Simulation summary

Formula & Symmetry & System & Functional & Result \\
\hline
monoclinic HfTi$_{2}$NiSi$_{4}$ & Pm & external pressure of 10 GPa & PBEsol & a-axis length 4.938 Å; b-axis lattice constant 3.805 Å; c-axis lattice parameter 5.987 Å; mass per unit volume 6.733 g/cm^3; average nearest-neighbor distance ⟨d$_{NN}$⟩ 2.410 Å; shortest center-to-vertex distance in the Ti coordination polyhedron 2.532 Å \\
hexagonal CsYO$_{2}$ & P6$_{3}$/mmc & external pressure of 1.5 GPa & PBEsol & a-axis length 3.484 Å; c-axis lattice parameter 13.40 Å; mass per unit volume 5.984 g/cm^3; average nearest-neighbor distance ⟨d$_{NN}$⟩ 2.477 Å; shortest center-to-vertex distance in the Cs coordination polyhedron 3.007 Å; longest Cs bond length in the first coordination shell 3.007 Å \\
trigonal In$_{6}$N$_{5}$P & P3m1 & +0.8% (0001) biaxial strain & r²SCAN & a-axis length 3.662 Å; c-axis lattice parameter 17.80 Å; mass per unit volume 6.345 g/cm^3; average nearest-neighbor distance ⟨d$_{NN}$⟩ 2.200 Å; shortest center-to-vertex distance in the P coordination polyhedron 2.442 Å; longest P bond length in the first coordination shell 2.576 Å \\
La3CeO4 & Amm2 & at 15 GPa & PBE & a-axis length 3.789 Å; b-axis lattice constant 7.571 Å; c-axis lattice parameter 10.80 Å; mass per unit volume 6.654 g/cm^3; average nearest-neighbor distance ⟨d$_{NN}$⟩ 2.283 Å; avg. NN distance at the La site (4 neighbors) 2.370 Å \\